Task: estimate the DFT-PBEsol result for MnNi₅Cu₆ (Immm, No. 71).
Answer: compression modulus 188 GPa